Computed values

low-density amorphous InGaZnO$_4$ (4.75 g/cm³), In atom (neighbours O at 2.06, 2.11, 2.13, 2.13 and 2.15 Å; nearest metal Ga at 3.10 Å; 2.54 Å from the defect) at an O vacancy (charge +1; the missing O was bonded to 3 In and 1 Ga; nearest metals In at 2.0 Å, In at 2.3 Å, In at 2.5 Å, Ga at 2.7 Å and Zn at 3.5 Å)
functional: DFT (r2SCAN)
remark: not checked against measurements; a learned potential made the glass; this method's Ga and In couplings were 30 to 70% too small in two measured radicals; the isotropic part lacks core polarization; this form is never the stable one in HSE06
isotropic ¹¹⁵In hyperfine coupling: 58.3 MHz
principal ¹¹⁵In hyperfine value (smallest in size): 56.1 MHz
principal ¹¹⁵In hyperfine value (middle in size): 56.6 MHz
principal ¹¹⁵In hyperfine value (largest in size): 62.2 MHz